First-principles data

compound & symmetry & system & functional & total magnetisation (charge state +1) [μ_B] & total magnetisation (charge state 0) [μ_B] & total magnetisation (charge state -1) [μ_B] \\
\hline
monoclinic HfO2 & P21/c & F on O's site next to Ti on Hf's site & HSE06 & 0 & 1 & 2 \\